With r²SCAN+rVV10, we obtain for a free-standing Hf0.5Zr0.5O2 slab (parent phase: polar orthorhombic Pca21, orientation: (011), cation layers: 8) (c as the polar axis, Hf and Zr alternating plane by plane, 3 O removed from each face of the 37 Å² slab cell with 2 F added for each one) (remark: not checked against measurements; the k-mesh can miss a band edge) an electron affinity of the P+ face measured from the bulk EC of 4.36 eV and an electron affinity from the bulk CBM at the negative polar surface of 5.56 eV.
With one-shot HSE06 on r²SCAN+rVV10 orbitals and geometries, we obtain for a free-standing (-101) film of 6 cation layers cut from monoclinic (P21/c) HfO2 (bare) (remark: not checked against measurements; the k-mesh can miss a band edge) a χ (bulk CBM, two-surface average) of 1.80 eV.
With one-shot HSE06 on r²SCAN+rVV10 orbitals and geometries, we obtain for an M-phase (P21/c) ZrO2 (001) film with 6 layers of metal ions and vacuum on both sides (peroxide-type oxygen adsorption on both sides, 2 O per side per 27 Å² cell) (remark: not checked against measurements; the k-mesh can miss a band edge) a χ (bulk CBM, two-surface average) of 4.23 eV.